{"compound": "fcc Al(111) with 8.1 nm⁻² of N, randomly deposited and then annealed", "system": "sample-averaged (N = 2), 111 Å² surface area per cell", "method": "r2SCAN", "average Al-N bonding distance, added atoms to substrate atoms [Å]": 1.85}
{"compound": "D513 Ni2Al3(11-20) under a thin melt-quenched TiN layer", "system": "layer atom density 44 per nm², sample mean (N = 2), simulation cell area 135 Å²", "method": "r2SCAN", "remark": "a learned potential made the layer", "average Al-N bonding distance, added atoms to substrate atoms [Å]": 1.99, "average Al-Ti bonding distance, added atoms to substrate atoms [Å]": 2.92, "average Ni-N bonding distance, added atoms to substrate atoms [Å]": 1.99, "average Ni-Ti bonding distance, added atoms to substrate atoms [Å]": 2.85}
{"compound": "fluorite AuAl2(110) with one adsorbed N atom per cell", "system": "153 Å² surface cell", "method": "r2SCAN", "remark": "the bare face reconstructs in this cell", "average Al-N bonding distance, added atoms to substrate atoms [Å]": 1.82}